Computed values

Task: estimate the r2SCAN result for RhAs₄ (P2₁/c).
Answer: g(E_F) 0.19 per eV per atom

Task: estimate the r2SCAN result for HfTiNi (Cmcm).
Answer: ω_p 4.05 eV, root-mean-square Fermi velocity 3.78 ×10⁵ m/s, resistivity–mean free path product (ρλ) 12.0 ×10⁻¹⁶ Ω m², minimum unscreened plasma frequency 3.90 eV, plasma frequency along the direction where it is highest 4.22 eV and resistivity–mean free path product along the best axis 11.1 ×10⁻¹⁶ Ω m²

Q: What does r2SCAN give for La₂Cu₂Ag₃ (C2/m)?
A: The interband part of Im ε(ω) at a photon energy of 3 eV is 8.9 and the interband part of Im ε(ω) at a photon energy of 5 eV is 5.4.

Q: What does r2SCAN give for ScPtSn (P6̄2m)?
A: The interband part of Im ε(ω) at a photon energy of 3 eV is 17 and the interband part of Im ε(ω) at a photon energy of 5 eV is 9.1.

Task: estimate the r2SCAN+rVV10 result for C9H14ClNO4 (P-1).
Answer: N 2p orbital occupancy per atom 3.9, nitrogen 2p band centre (filled states only, valence band top at zero) -8.09 eV, Cl 3p orbital occupancy per atom 1.4 and chlorine 3p band centre (filled states only, valence band top at zero) -8.21 eV

Task: estimate the r2SCAN result for Zr₂Pd₂Ga₃ (C2/m).
Answer: g(E_F) 0.37 per eV per atom

Q: What does r2SCAN give for Ca₂Cu₅Zn₅ (Pmmm)?
A: The formation energy is -0.22 eV per atom.

Task: estimate the r2SCAN result for Sc₄PdAgZn₂ (R3̄m).
Answer: Pd-site V_zz 1.51 ×10²¹ V/m², Pd quadrupolar asymmetry parameter η_Q 0.00, Pd quadrupolar coupling constant C_Q (absolute value) 24.0 MHz, Pd NQR frequency ν_NQR (highest line) 7.21 MHz, Ag-site V_zz -1.11 ×10²¹ V/m² and Ag quadrupolar asymmetry parameter η_Q 0.00